Task: estimate the PBEsol on HSE06 geometries result for an O vacancy (charge 0; 0.6 Å into the amorphous SiO2 from the interface; nearest its centre are Si at 1.2 Å, Si at 1.3 Å and O at 2.3 Å) in a stack of SiO2/Si0.75Ge0.25(110) system with the in-plane lattice parameter fixed to that of Si (remark: atoms' shifts narrowly missed their lab check; one small model of the interface).
Answer: defect-induced initial-state ΔEB(Si 2p) for one atom at a distance of 1.2 Å from the defect center 0.09 eV, defect-induced initial-state ΔEB(Si 2p) for one atom at a distance of 1.3 Å from the defect center -0.34 eV, defect-induced ΔEB(O 1s) (initial state, one atom 2.3 Å from the defect center, lower of 2 distinct values there) 0.09 eV, initial-state contribution to the defect-induced O 1s binding-energy shift ΔEB of an individual atom 2.3 Å from the defect center (algebraically higher of 2 distinct shifts at that distance) 0.16 eV, defect-induced initial-state ΔEB(O 1s) for one atom at a distance of 2.5 Å from the defect center 0.00 eV and defect-induced ΔEB(Si 2p) (initial state, one atom 3.1 Å from the defect center, lower of 2 distinct values there) 0.18 eV

Q: What does PBEsol on HSE06 geometries give for a Si dangling bond (backed by three Si) with P in place of the Si (charge 0; 0.7 Å into the Si from the interface; nearest its centre are P at 0.0 Å, Si at 2.3 Å and Si at 2.3 Å) in a stack of Al2O3/Si(001) (remark: atoms' shifts narrowly missed their lab check; one small model of the interface)?
A: The defect-induced Si 2p BE shift without final-state effects (one atom 2.3 Å from the defect center, 3rd highest signed value of the 3 site types there) is 0.22 eV, the initial-state Si 2p core-level shift (CLS) in binding energy due to the defect for a single atom at 2.3 Å from its centre (2nd highest in value of 3 inequivalent sites there) is 0.40 eV, the defect-induced initial-state Si 2p binding-energy shift for one atom 2.3 Å from the defect center (highest value among 3 site types at that distance) is 0.50 eV, the defect-induced initial-state ΔEB(Al 2p) for one atom at a distance of 2.8 Å from the defect center is -0.03 eV, the defect-induced initial-state ΔEB(O 1s) for one atom at a distance of 2.9 Å from the defect center is -0.11 eV and the defect-induced initial-state ΔEB(O 1s) for one atom at a distance of 3.2 Å from the defect center is -0.17 eV.